a collision-limit estimate on ωB97M(2)//PBE0-D3(BJ) gives the gas-phase reaction Ir(Me-amd)(C2H4)2 → Ir(Me-amd)(C2H4) + C2H4 (Me-amd: N,N'-dimethylacetamidinato) (remark: not checked against measurements) a log10 of an upper bound on the high-pressure rate constant in s⁻¹ at 200 °C of -5.3, a log10 of an upper bound on the high-pressure rate constant in s⁻¹ at 300 °C of -1.0 and a log10 of an upper bound on the high-pressure rate constant in s⁻¹ at 400 °C of 1.9.

a collision-limit estimate on ωB97M-V//PBE0-D3(BJ) predicts that the gas-phase reaction GaMe(OH)2 → Ga(OH)2 + Me (remark: not checked against measurements) has a log10 of an upper bound on the high-pressure rate constant in s⁻¹ at 200 °C of -17.4, a log10 of an upper bound on the high-pressure rate constant in s⁻¹ at 300 °C of -11.2 and a log10 of an upper bound on the high-pressure rate constant in s⁻¹ at 400 °C of -6.9.

a collision-limit estimate on ωB97M-V//PBE0-D3(BJ) gives the gas-phase reaction Ir(MeCp)(chd) → Ir(chd) + MeCp (chd: 1,3-cyclohexadiene) (remark: not checked against measurements) a log10 of an upper bound on the high-pressure rate constant in s⁻¹ at 200 °C of -37.1, a log10 of an upper bound on the high-pressure rate constant in s⁻¹ at 300 °C of -26.9 and a log10 of an upper bound on the high-pressure rate constant in s⁻¹ at 400 °C of -19.8.

a collision-limit estimate on ωB97M-V//PBE0-D3(BJ) predicts that the gas-phase reaction SiEtCl3 → SiEtCl2 + Cl (remark: not checked against measurements) has a log10 of an upper bound on the high-pressure rate constant in s⁻¹ at 200 °C of -35.2, a log10 of an upper bound on the high-pressure rate constant in s⁻¹ at 300 °C of -26.1 and a log10 of an upper bound on the high-pressure rate constant in s⁻¹ at 400 °C of -19.7.

a collision-limit estimate on ωB97M(2)//PBE0-D3(BJ) gives the gas-phase reaction Co(acac)3 → Co(acac)2 + acac (acac: acetylacetonato) (remark: not checked against measurements; the functionals disagree widely) a log10 of an upper bound on the high-pressure rate constant in s⁻¹ at 200 °C of -4.9, a log10 of an upper bound on the high-pressure rate constant in s⁻¹ at 300 °C of 0.1 and a log10 of an upper bound on the high-pressure rate constant in s⁻¹ at 400 °C of 3.5.

a collision-limit estimate on ωB97M-V//PBE0-D3(BJ) predicts that the gas-phase reaction BiMe2I → BiMe2 + I (remark: not checked against measurements) has a log10 of an upper bound on the high-pressure rate constant in s⁻¹ at 200 °C of -6.9, a log10 of an upper bound on the high-pressure rate constant in s⁻¹ at 300 °C of -2.9 and a log10 of an upper bound on the high-pressure rate constant in s⁻¹ at 400 °C of -0.1.

a collision-limit estimate on PBE0-D3(BJ) predicts that the gas-phase reaction ScPh3 → ScPh2 + Ph (remark: not checked against measurements) has a log10 of an upper bound on the high-pressure rate constant in s⁻¹ at 200 °C of -16.6, a log10 of an upper bound on the high-pressure rate constant in s⁻¹ at 300 °C of -10.2 and a log10 of an upper bound on the high-pressure rate constant in s⁻¹ at 400 °C of -5.7.

a collision-limit estimate on PBE0-D3(BJ) predicts that the gas-phase reaction BiH2(NHMe) → BiH2 + NHMe (remark: not checked against measurements) has a log10 of an upper bound on the high-pressure rate constant in s⁻¹ at 200 °C of -1.6, a log10 of an upper bound on the high-pressure rate constant in s⁻¹ at 300 °C of 1.8 and a log10 of an upper bound on the high-pressure rate constant in s⁻¹ at 400 °C of 4.2.

a collision-limit estimate on ωB97M-V//PBE0-D3(BJ) gives the gas-phase reaction ReO3H → ReO3 + H (remark: not checked against measurements) a log10 of an upper bound on the high-pressure rate constant in s⁻¹ at 200 °C of -20.2, a log10 of an upper bound on the high-pressure rate constant in s⁻¹ at 300 °C of -13.8 and a log10 of an upper bound on the high-pressure rate constant in s⁻¹ at 400 °C of -9.2.

a collision-limit estimate on r²SCAN-D4//PBE0-D3(BJ) gives the gas-phase reaction [Al(iBu)3]2 → 2 Al(iBu)3 (remark: not checked against measurements) a log10 of an upper bound on the high-pressure rate constant in s⁻¹ at 200 °C of 12.8.

a collision-limit estimate on r²SCAN-D4//PBE0-D3(BJ) predicts that the gas-phase reaction LaCp2(tBu) → LaCp2 + tBu (remark: not checked against measurements) has a log10 of an upper bound on the high-pressure rate constant in s⁻¹ at 200 °C of -2.4, a log10 of an upper bound on the high-pressure rate constant in s⁻¹ at 300 °C of 1.4 and a log10 of an upper bound on the high-pressure rate constant in s⁻¹ at 400 °C of 4.2.

a collision-limit estimate on CCSD(T)//PBE0-D3(BJ) gives the gas-phase reaction CoI(CO)4 → CoI(CO)3 + CO (remark: not checked against measurements; a ground state's spin is unsure; a large T1 diagnostic) a log10 of an upper bound on the high-pressure rate constant in s⁻¹ at 200 °C of 10.8 and a log10 of an upper bound on the high-pressure rate constant in s⁻¹ at 300 °C of 12.2.

a collision-limit estimate on CCSD(T)//PBE0-D3(BJ) gives the gas-phase reaction Ni(acac)2 → Ni(acac) + acac (acac: acetylacetonato) (remark: not checked against measurements; a ground state's spin is unsure) a log10 of an upper bound on the high-pressure rate constant in s⁻¹ at 200 °C of -20.2, a log10 of an upper bound on the high-pressure rate constant in s⁻¹ at 300 °C of -12.8 and a log10 of an upper bound on the high-pressure rate constant in s⁻¹ at 400 °C of -7.7.

a collision-limit estimate on ωB97M-V//PBE0-D3(BJ) predicts that the gas-phase reaction BiMe2Et → BiMe2 + Et (remark: not checked against measurements) has a log10 of an upper bound on the high-pressure rate constant in s⁻¹ at 200 °C of -2.6, a log10 of an upper bound on the high-pressure rate constant in s⁻¹ at 300 °C of 1.2 and a log10 of an upper bound on the high-pressure rate constant in s⁻¹ at 400 °C of 3.9.

a collision-limit estimate on ωB97M-V//PBE0-D3(BJ) predicts that the gas-phase reaction SiH3Br → SiH3 + Br (remark: not checked against measurements) has a log10 of an upper bound on the high-pressure rate constant in s⁻¹ at 200 °C of -25.4, a log10 of an upper bound on the high-pressure rate constant in s⁻¹ at 300 °C of -18.1 and a log10 of an upper bound on the high-pressure rate constant in s⁻¹ at 400 °C of -12.9.

a collision-limit estimate on CCSD(T)//PBE0-D3(BJ) gives the gas-phase reaction SiCl3(dmae) → SiCl3 + dmae (dmae: 2-dimethylaminoethoxo) (remark: not checked against measurements) a log10 of an upper bound on the high-pressure rate constant in s⁻¹ at 200 °C of -35.2, a log10 of an upper bound on the high-pressure rate constant in s⁻¹ at 300 °C of -25.4 and a log10 of an upper bound on the high-pressure rate constant in s⁻¹ at 400 °C of -18.6.

a collision-limit estimate on r²SCAN-D4//PBE0-D3(BJ) gives the gas-phase reaction Fe(dmae)2 → Fe(dmae) + dmae (dmae: 2-dimethylaminoethoxo) (remark: not checked against measurements; the functionals disagree widely; a ground state's spin is unsure) a log10 of an upper bound on the high-pressure rate constant in s⁻¹ at 200 °C of -25.5, a log10 of an upper bound on the high-pressure rate constant in s⁻¹ at 300 °C of -17.4 and a log10 of an upper bound on the high-pressure rate constant in s⁻¹ at 400 °C of -11.6.

a collision-limit estimate on r²SCAN-D4//PBE0-D3(BJ) predicts that the gas-phase reaction Ti(MeCp)(OMe)3 → Ti(MeCp)(OMe)2 + OMe (remark: not checked against measurements) has a log10 of an upper bound on the high-pressure rate constant in s⁻¹ at 200 °C of -20.0, a log10 of an upper bound on the high-pressure rate constant in s⁻¹ at 300 °C of -13.1 and a log10 of an upper bound on the high-pressure rate constant in s⁻¹ at 400 °C of -8.2.

a collision-limit estimate on r²SCAN-D4//PBE0-D3(BJ) predicts that the gas-phase reaction SbH2(tBu) → SbH2 + tBu (remark: not checked against measurements) has a log10 of an upper bound on the high-pressure rate constant in s⁻¹ at 200 °C of -0.3, a log10 of an upper bound on the high-pressure rate constant in s⁻¹ at 300 °C of 3.0 and a log10 of an upper bound on the high-pressure rate constant in s⁻¹ at 400 °C of 5.3.

a collision-limit estimate on ωB97M(2)//PBE0-D3(BJ) predicts that the gas-phase reaction ZrCl3(Me-amd) → ZrCl2(Me-amd) + Cl (Me-amd: N,N'-dimethylacetamidinato) (remark: not checked against measurements) has a log10 of an upper bound on the high-pressure rate constant in s⁻¹ at 200 °C of -34.6, a log10 of an upper bound on the high-pressure rate constant in s⁻¹ at 300 °C of -25.7 and a log10 of an upper bound on the high-pressure rate constant in s⁻¹ at 400 °C of -19.5.

a collision-limit estimate on ωB97M(2)//PBE0-D3(BJ) gives the gas-phase reaction Sb(NiPr2)3 → Sb(NiPr2)2 + NiPr2 (remark: not checked against measurements) a log10 of an upper bound on the high-pressure rate constant in s⁻¹ at 200 °C of -0.9, a log10 of an upper bound on the high-pressure rate constant in s⁻¹ at 300 °C of 3.0 and a log10 of an upper bound on the high-pressure rate constant in s⁻¹ at 400 °C of 5.7.

a collision-limit estimate on PBE0-D3(BJ) predicts that the gas-phase reaction CoCp(C2Me2)(CO) → CoCp(CO) + butyne (C2Me2: 2-butyne, butyne: 2-butyne) (remark: not checked against measurements; at the collision or kT/h limit) has a log10 of an upper bound on the high-pressure rate constant in s⁻¹ at 400 °C of 13.1.

a collision-limit estimate on PBE0-D3(BJ) predicts that the gas-phase reaction TaCl4(SMe) → TaCl4 + SMe (remark: not checked against measurements) has a log10 of an upper bound on the high-pressure rate constant in s⁻¹ at 200 °C of -10.1, a log10 of an upper bound on the high-pressure rate constant in s⁻¹ at 300 °C of -5.1 and a log10 of an upper bound on the high-pressure rate constant in s⁻¹ at 400 °C of -1.6.

a collision-limit estimate on ωB97M(2)//PBE0-D3(BJ) gives the gas-phase reaction NbOF3 → NbOF2 + F (remark: not checked against measurements) a log10 of an upper bound on the high-pressure rate constant in s⁻¹ at 200 °C of -48.3, a log10 of an upper bound on the high-pressure rate constant in s⁻¹ at 300 °C of -36.8 and a log10 of an upper bound on the high-pressure rate constant in s⁻¹ at 400 °C of -28.7.